Simulation summary

Compound, Space group, Case, Theory, Remark, Result
single Ta atom adsorbed on Cu(110) at a biaxial strain of −3%, -, -, transition-state theory on r2SCAN+rVV10, "not checked against measurements; the adatom is metastable, as it's lower once it enters or rearranges the surface; the adatom is partly embedded, or the surface buckles under it; the prefactor is assumed, and may be tenfold off", rate per path of exchange with a surface atom (25 °C) 6.3e+09 s⁻¹; rate per path of exchange with a surface atom (100 °C) 2.4e+10 s⁻¹; rate per path of exchange with a surface atom (250 °C) 1.1e+11 s⁻¹
pristine GaN(10-10), -, "ordered monolayer of the carboxylic acid C8H8O2 (R-COOH → RCOO* + H*, R = benzyl, H* on a surface anion), 3.04 molecules per nm², 1 per cell", rev-vdW-DF2, -, mean number of bonds to the surface 2 per molecule; mean bond length from the molecule's O to the surface's Ga 1.98 Å
interstitial H near the interface of monoclinic ZrO2(001) on amorphous SiO2, -, "0.4 Å into the amorphous SiO2 from interface 1, bonded to 1 O at charge +1, bonded to 2 Zr at charge -1", hybrid DFT (HSE06), "one site in one model; the H stays a proton, with its electrons on the stack's own atoms", "net spin moment (charge state 0) 1 μB; length of the H atom's shortest bond, to O (charge state 0) 0.963 Å; intrinsic atomic orbital (IAO) charge of the H atom (charge state 0) 0.40 e; largest Hirshfeld spin of one atom, on Zr (charge state 0) 0.34 μB"
beta-N4Si3, -, "Si_N–B_Si complex, charge +1, spin 1/2, on the N site with 3 Si at a mean 1.73 Å, about C1 symmetry, nucleus: N with 1 B at 1.51 Å and 2 Si at 1.74 to 1.75 Å, 2.78 Å from the atom with the most spin", r2SCAN on HSE06 geometries, -, quadrupole coupling eQVzz/h of ¹⁴N -1.82 MHz; net spin on the atom (in its Voronoi cell) 0.124 electrons
amorphous Ga-Zn oxide (Ga:Zn = 1:2), -, "O atom (of a hydroxyl; neighbours Zn at 2.00 Å (which has 4 O), Zn at 2.05 Å (4 O), Zn at 2.34 Å (5 O); H at 0.981 Å; 0.98 Å from the defect) at interstitial H (charge +1; as a hydroxyl; nearest metals Zn at 2.3 Å, Zn at 2.4 Å, Ga at 2.6 Å, Zn at 2.7 Å and Zn at 3.1 Å), 1 eV broadening, energy scale calibrated to ZnO's measured peak", LAK with a full core hole on r2SCAN geometries, not checked against measurements; a learned potential made the glass; includes a lasting rearrangement of the glass, peak cross-section of the O K-edge absorption (1st of 3 peaks) 1.38 Mb; peak cross-section of the O K-edge absorption (2nd of 3 peaks) 1.29 Mb; peak cross-section of the O K-edge absorption (3rd of 3 peaks) 0.38 Mb
uncoated rutile-phase GeO2(110), -, "ordered monolayer of the phosphonic acid C18H39O3P (R-PO(OH)2 → RPO3H* + H*, R = octadecyl, H* on a surface anion)", BEEF-vdW on rev-vdW-DF2 geometries, "this kind of calculation missed its lab check; sensitive to the slab's thickness; at one density or more, not every molecule is bonded to the surface; at one density or more, protons moved, so the layer isn't quite the equation's product", "packing density with the lowest energy per molecule (out of 2.8, 3.74 and 4.2) 2.80 molecules/nm²"
pristine AlN(10-10), -, "ordered monolayer of the alcohol C18H38O (R-OH → RO* + H*, R = octadecyl, H* on a surface anion), 4.32 molecules per nm², 2 per cell", BEEF-vdW on rev-vdW-DF2 geometries, this kind of calculation missed its lab check; such changes were mostly too negative, "change in work function on coating (the step in the vacuum level, with no band bending) -0.09 eV"
monoclinic HfO2, P21/c, "Ti on Hf's site next to interstitial O, charge +1, spin 1/2, about C1 symmetry, nucleus: O with 3 Hf at 2.04 to 2.13 Å and 1 O at 2.33 Å, 2.33 Å from the atom with the most spin", hybrid DFT (HSE06), -, isotropic ¹⁷O hyperfine coupling a -20.9 MHz; axial ¹⁷O hyperfine coupling b (A∥ = a + 2b) -14.6 MHz; quadrupole coupling eQVzz/h of ¹⁷O 1.01 MHz; field-gradient asymmetry η 0.23; net spin on the atom (in its Voronoi cell) 0.082 electrons; net s spin on the atom (in its PAW sphere) 0.003 electrons
homogeneous gas-phase protolytic reaction between Al(CH3)F2 and HF producing AlF3 and CH4, -, -, transition-state theory with Eckart tunneling on PBE0-D3(BJ)//ωB97X-D3(BJ), "the same calculation in ωB97M-V missed its lab check on rates; overstated, as the saddle lies below the reactants", "log10 of the rate constant in cm³ molecule⁻¹ s⁻¹ (100 °C, high-pressure limit) -10.0; log10 of the rate constant in cm³ molecule⁻¹ s⁻¹ (200 °C, high-pressure limit) -10.6; log10 of the rate constant in cm³ molecule⁻¹ s⁻¹ (300 °C, high-pressure limit) -11.0; log10 of the rate constant in cm³ molecule⁻¹ s⁻¹ (400 °C, high-pressure limit) -11.2"
interstitial H near the interface of HfSiO4 on Si(001), -, "0.2 Å into the amorphous HfSiO4 from interface 1, the upper (001) face of Si against HfSiO4, bonded to 1 Si at charge +1, bonded to 1 Si at charge -1, Fermi level at the VBM of Si, against H2 molecules", DFT (r2SCAN), one site in one model; its depth differs with its charge; not checked against measurements, formation energy (charge -1) 1.31 eV
bare Rh(111), -, "ordered monolayer of the carboxylic acid C9H18O2 (R-COOH → RCOO* + ½ H2, R = octyl)", BEEF-vdW on rev-vdW-DF2 geometries, "not checked against measurements; a small difference, which magnifies errors", "reaction energy per added molecule (on going from 4.02 to 4.60 per nm², negative if favourable) -0.3 eV; reaction energy per added molecule (on going from 4.60 to 5.36 per nm², negative if favourable) -1.7 eV"
amorphous In-Ga-Zn oxide (In:Ga:Zn = 5:1:3), -, "Zn atom (neighbours O at 1.90, 2.03, 2.06 and 2.20 Å; H at 1.73 Å; nearest metal Zn at 2.93 Å; 1.73 Å from the defect) at interstitial H (charge -1; as H on metal; nearest metals Zn at 1.7 Å, Zn at 1.9 Å, In at 2.3 Å, Ga at 2.4 Å and Zn at 3.1 Å)", LAK on r2SCAN geometries, such values missed their lab check; a learned potential made the glass; usually not the lowest form at this charge, quadrupole coupling C_Q of ⁶⁷Zn 14.5 MHz; field-gradient asymmetry η 0.63
NNb, "Fm-3m, #225", "in uniaxial strain normal to (100), lateral lattice held", DFT (r2SCAN), "in r2SCAN the structure is unstable, or nearly so, even before it's strained", volume change (at 18% tensile strain) 18.0 %
Si2Ti, "Cmcm, #63", "I_i, I takes a site of Si and pushes that atom out, under 1 bar each of HI and H2, if no compound forms", RPBE on rescaled r2SCAN geometries, "not checked against measurements; the lowest interstitial has a host atom off its site, which may take a high barrier to reach; the small cell strains the interstitial, raising its energy", log10 of the solubility in I atoms per host atom (100 °C) -121.6; log10 of the solubility in I atoms per host atom (400 °C) -69.9; log10 of the solubility in I atoms per host atom (800 °C) -45.8
substitutional Ga at the Si site 3.8 Å below the Co/Si-terminated CoSi2(110) surface, -, -, rev-vdW-DF2, -, height of Ga above the clean surface's top atoms -3.76 Å; displacement of Ga from the lattice site 0.04 Å; distance from Ga to the nearest Co 2.38 Å; distance from Ga to the nearest Si 2.67 Å; Bader charge of Ga 0.43 e; largest displacement of a host atom 0.13 Å
Ge, -, "O_i–N_Ge complex, at the measured lattice, charge +1, Cs symmetry, local vibrational mode: the 3rd highest of 5, shared by the defect's O and N", RPBE, -, "harmonic wavenumber (64-site cell, one k-point) 406 cm-1"
SiGe (F-43m) with Zn on 1.56% of the Si sites (3.7×10²⁰ cm⁻³), -, "ordered alloy, periodic array of neutral dopants, at the undoped r2SCAN lattice, no spin-orbit coupling", DFT (r2SCAN), the same calculation in HSE06 missed its lab check, theoretical change in the band gap (undoped host with as many holes in jellium) 0.016 eV; optical effective mass (undoped host with as many holes in jellium) 0.318 m_e; unscreened plasma energy (undoped host with as many holes in jellium) 1.78 eV
the reaction SiFN(CH3)2* → N(CH3)2* + SiF* on Si-terminated ZrSi2(021) (axes c < a < b), -, -, r2SCAN+rVV10//rev-vdW-DF2, the same calculation in rev-vdW-DF2 missed its lab check, activation barrier from the adsorbed reactant 0.66 eV
CH3CH2CH2CH* → CH3CH2CH2C* + H* on the Mo/Si-terminated (110) surface of tetragonal MoSi2, -, -, rev-vdW-DF2, not checked against measurements, reaction energy (each species adsorbed separately) -0.44 eV
MoP, "P-6m2, #187", "gold diffusion via vacancies, on P's site, paired with a vacancy of P", optB86b-vdW on r2SCAN geometries, not checked against measurements, solute-vacancy binding energy (positive if they attract) 0.07 eV
amorphous InGaZnO4 with 6.9 OH per nm², -, "band of the bend of OH bonded to Ga and In (the lower in wavenumber of 2 such; one mode per cell) at the reacting site after the step O-SiH2(NHtBu)* + H2O → O-SiH2(OH)* + tBuNH2 (earlier: SiH2(NHtBu)2 binds at O-H and loses NHtBu as tBuNH2), 1.2 nm² cell", r2SCAN+rVV10, "such values missed their lab check in r2SCAN+rVV10; one small patch, and a learned potential made the glass; the product may have lower forms", harmonic wavenumber 469 cm-1; harmonic wavenumber with D in place of H 388 cm-1
the product complex of the gas-phase ligand exchange RuOF4 + AlH(CH3)2 → RuH(O)F3 + Al(CH3)2F, -, singlet, ωB97X-D3(BJ), -, entropy at 298 K and 1 bar relative to the separated reactants -165.7 J/(mol K); F-Al distance (additional bond between the two reactants) 1.85 Å; F-Al Mayer bond order (additional bond between the two reactants) 0.50; total Hirshfeld charge on the first reactant's atoms -0.15 e
the reaction Ni(CO)4* → Ni(CO)3* + CO* on Al/Ni-terminated NiAl(110) precovered with 12.8 Al per nm², -, 0.94 nm² cell, harmonic transition-state theory on rev-vdW-DF2, this method missed its lab check on clean surfaces' barriers; the surface itself rearranges; the saddle has no imaginary mode on a rigid slab, "log10 of the backward rate constant in s⁻¹ (300 °C, per site at unit coverages) 4.7"
"Ba- and Ta-codoped o-HfO2 (Pca2₁), Ba at 3.12% and Ta at 6.25% of the cation sublattice", -, "stress-free, one quasi-random Hf29Ta2BaO64 cell, uniform polarization reversal through the tetragonal structure", DFT (r2SCAN), not checked against measurements, "energy of the reversed state relative to the start, with the dopants left in place -7.4 meV per formula unit; spontaneous polarization (half the charge switched along c) 51.5 μC/cm²"